Simulation summary

We ran transition-state theory on optB88-vdW//r²SCAN+rVV10 (no better than guessing on published processes) on the initial uptake of tetrakis(dimethylamido)molybdenum after the inhibitor aniline (100 Pa; a layer with a one-molecule gap in each cell wherever it stays) on bare TiN(100) versus amorphous Al₂O₃ with 7.2 OH per nm² (10 Pa precursor partial pressure) (remark: r2SCAN+rVV10 missed its lab check on sticking probabilities; first steps on ideal surfaces, not a film's selectivity; one patch of a glass that a learned potential made; the slab has a lower form; this approach missed its lab check on selectivity; uptake on TiN(100) is rough) and found that its log10 of the uptake rate on TiN(100) over that on Al2O3 (150 °C) is -19.9.